compound & space group & case & theory & surface energy [J/m2] \\
\hline
TiPtZn$_2$ & #216 & (111) surface plane & r2SCAN & 1.7 \\
δ′-dititanium nitride & - & (001) surface plane & r2SCAN & 2.1 \\